DFT results

1. diamond cubic elemental silicon, substitutional Zn atom paired with a Cu interstitial, charge 0, spin 1/2, about Cs symmetry, nucleus: Si with 3 Si at 2.34 to 2.36 Å, 1 Cu at 2.53 Å and 1 Zn at 2.55 Å, with the most spin, mean of 2 alike: DFT-HSE06 (remark: the isotropic part lacks core polarization) isotropic ²⁹Si hyperfine coupling a -70.3 MHz, axial ²⁹Si hyperfine coupling b (A∥ = a + 2b) -22.7 MHz
2. β-Si3N4 (space group P63/m), Sb on N's site, charge -3, spin 1/2, on the N site with 3 Si at a mean 1.74 Å, about C1 symmetry, nucleus: Si with 3 N at 1.82 to 1.84 Å and 1 Si at 2.40 Å, 3.04 Å from the atom with the most spin: PBEsol on HSE06 geometries (remark: this charge is never the stable one; the isotropic part lacks core polarization) isotropic ²⁹Si hyperfine coupling a -56.3 MHz, axial ²⁹Si hyperfine coupling b (A∥ = a + 2b) -8.24 MHz
3. 4H-carborundum, Mn-on-Si substitution, 4H polytype, charge 0, spin 3/2, on the hexagonal site of Si, about C3v symmetry, nucleus: Si with 4 C at 1.87 to 1.89 Å, 3.12 Å from the atom with the most spin, mean of 3 alike: r2SCAN on HSE06 geometries (remark: may be spin-contaminated; the isotropic part lacks core polarization) isotropic ²⁹Si hyperfine coupling a -15.5 MHz, axial ²⁹Si hyperfine coupling b (A∥ = a + 2b) -1.07 MHz